First-principles data

amorphous InGaZnO4, In atom (bonded to 4 O; 2.97 Å from the defect) at an O vacancy holding two H (charge +2; as one H on metal and a hydroxyl; the missing O was bonded to 3 In and 1 Zn; nearest metals Zn at 1.7 Å, In at 2.2 Å, In at 2.3 Å, In at 2.5 Å and Zn at 3.0 Å); LAK on r2SCAN geometries (remark: such values missed their lab check, which had only other elements; a learned potential made the glass); QCC C_Q for In-115 268 MHz